Simulation summary

Mn2IrPd2Be (P4/mmm) / r²SCAN / density: 11.00 g/cm³ / energy above competing phases: 138 meV/atom / cohesive energy: 4.69 eV/atom / states at Fermi level: 0.39 per eV per atom
TiV4CrGa2 (R3m) / r²SCAN / magnetic moment: 0.00 μB/atom
Mo4YN5 (Pmma) / r2SCAN+rVV10 / magnetic moment: 0.00 μB/atom
V7CrGa4N4 (C2/m) / r²SCAN / largest atomic moment: 2.19 μB / magnetisation: 0.00 T / size of the spin polarisation at Fermi level: 0.00 % / lead of parallel spins over the best other order: -16 meV per magnetic atom
AlMgLaTe4 (I-4) / r2SCAN+rVV10 / bulk modulus: 37 GPa
TaKO3 (Pm-3m) / PBEsol / bulk modulus: 203 GPa [observed: bulk modulus = 230 GPa]
Zn3Fe3C (Pbcm) / PBEsol / largest atomic moment: 1.79 μB / magnetisation: 0.68 T / size of the spin polarisation at Fermi level: 32 % / lead of parallel spins over the best other order: 5 meV per magnetic atom
CoSbO4 (P2/c) / a test of r2SCAN+U's magnetic order (no splitting calculated) (remark: not an altermagnet) / mean altermagnetic splitting in HSE06: 0.000 eV